compound, space group, theory, cell volume per atom [Å³ per atom]
Mo2RuTe4, P-1, DFT (r2SCAN), 26